Calculated properties

At the HSE06 level, substitutional rhodium in germanium-I (defect charge of -1) (remark: rough, as its electronic state depends on the k-points; rough, as an atom is too loosely held to be harmonic; the force constants are rough) shows a stretching force constant between rhodium and each of its 4 nearest germanium atoms of 9.3 eV/Å².